Computed values

crystal, space group, system, method, remark, result
LaCo2B2, I4/mmm, r2SCAN structure, r2SCAN+SOC + Boltzmann transport with a constant mean free path, the same calculation in r2SCAN missed its lab check, "ordinary R_H at 295 K (H ∥ a, low-field limit, negative if electron-like) 0.541 ×10⁻¹⁰ m³/C; ordinary weak-field Hall coefficient at 295 K with the field along the c axis (negative for electron-like carriers) 5.39 ×10⁻¹⁰ m³/C; orientationally averaged weak-field ordinary Hall coefficient at 295 K 2.16 ×10⁻¹⁰ m³/C"
ScAuGe, P6_3mc, geometry optimized at the r²SCAN level, r2SCAN+SOC + Boltzmann transport with a constant mean free path, "the same calculation in r2SCAN missed its lab check; its Fermi surface is small, so slight doping could change this greatly; a component's sign depends on the scattering that is assumed", "ordinary R_H at 295 K (H ∥ a, low-field limit, negative if electron-like) -27.6 ×10⁻¹⁰ m³/C; ordinary weak-field Hall coefficient at 295 K with the field along the c axis (negative for electron-like carriers) 164 ×10⁻¹⁰ m³/C; orientationally averaged weak-field ordinary Hall coefficient at 295 K 36.2 ×10⁻¹⁰ m³/C"
Ti2GaC MAX phase, -, geometry optimized at the r²SCAN level, PBEsol + Boltzmann transport with a constant mean free path, the same calculation in r2SCAN missed its lab check; the mean Hall coefficient's sign depends on the scattering that is assumed; so anisotropic that a polycrystal's value can lie far from the mean, "ordinary R_H at 295 K (H ∥ a, low-field limit, negative if electron-like) 1.73 ×10⁻¹⁰ m³/C; ordinary weak-field Hall coefficient at 295 K with the field along the c axis (negative for electron-like carriers) 2.43 ×10⁻¹⁰ m³/C; orientationally averaged weak-field ordinary Hall coefficient at 295 K 1.97 ×10⁻¹⁰ m³/C"
B2 LuIr, Pm-3m, geometry optimized at the r²SCAN level, r2SCAN+SOC + Boltzmann transport with a constant relaxation time, the same calculation in r2SCAN missed its lab check on Hall coefficients for a constant mean free path; the mean Hall coefficient's sign depends on the scattering that is assumed, ordinary low-field Hall coefficient R_H at 295 K (negative for electrons) 0.922 ×10⁻¹⁰ m³/C
LaNiP, P6_3/mmc, geometry optimized at the r²SCAN level, LAK + Boltzmann transport with a constant mean free path, the same calculation in r2SCAN missed its lab check; so anisotropic that a polycrystal's value can lie far from the mean, "ordinary R_H at 295 K (H ∥ a, low-field limit, negative if electron-like) -0.923 ×10⁻¹⁰ m³/C; ordinary weak-field Hall coefficient at 295 K with the field along the c axis (negative for electron-like carriers) 0.328 ×10⁻¹⁰ m³/C; orientationally averaged weak-field ordinary Hall coefficient at 295 K -0.506 ×10⁻¹⁰ m³/C"
YNi2Ge2, I4/mmm, r2SCAN structure, PBEsol + Boltzmann transport with a constant mean free path, the same calculation in r2SCAN missed its lab check, "ordinary R_H at 295 K (H ∥ a, low-field limit, negative if electron-like) 0.957 ×10⁻¹⁰ m³/C; ordinary weak-field Hall coefficient at 295 K with the field along the c axis (negative for electron-like carriers) -0.916 ×10⁻¹⁰ m³/C; orientationally averaged weak-field ordinary Hall coefficient at 295 K 0.333 ×10⁻¹⁰ m³/C"
Li7Sn2, Cmmm, "structure optimized with r2SCAN, axes chosen so that b > a > c", PBEsol + Boltzmann transport with a constant relaxation time, the same calculation in r2SCAN missed its lab check on Hall coefficients for a constant mean free path; a component's sign depends on the scattering that is assumed; so anisotropic that a polycrystal's value can lie far from the mean, "ordinary R_H at 295 K (H ∥ a, low-field limit, negative if electron-like) -1.72 ×10⁻¹⁰ m³/C; weak-field ordinary Hall coefficient at 295 K with the magnetic field along the b axis -0.648 ×10⁻¹⁰ m³/C; ordinary weak-field Hall coefficient at 295 K with the field along the c axis (negative for electron-like carriers) -14.1 ×10⁻¹⁰ m³/C; orientationally averaged weak-field ordinary Hall coefficient at 295 K -5.47 ×10⁻¹⁰ m³/C"
LuMo6Se8, R-3, r2SCAN structure, r2SCAN + Boltzmann transport with a constant relaxation time, this method missed its lab check on Hall coefficients for a constant mean free path; the mean Hall coefficient's sign depends on the scattering that is assumed; so anisotropic that a polycrystal's value can lie far from the mean, "ordinary R_H at 295 K (H ∥ a, low-field limit, negative if electron-like) 13.4 ×10⁻¹⁰ m³/C; ordinary weak-field Hall coefficient at 295 K with the field along the c axis (negative for electron-like carriers) -9.37 ×10⁻¹⁰ m³/C; orientationally averaged weak-field ordinary Hall coefficient at 295 K 5.79 ×10⁻¹⁰ m³/C"